First-principles data

[SOGGA] Ta8PdPt (P-1): DOS near EF (about ±0.4 eV) = 0.805 states/eV per atom, excess enthalpy over a mechanical mixture of I4/m Ta4Pt and I4/m Ta4Pd = -1.770 meV/atom
[r2SCAN meta-GGA] Sc3ZrSn2N2 (P3m1), Ti dopant on a Zr site, site fraction 1/4: DOS near EF (about ±0.4 eV) = 0.389 states/eV per atom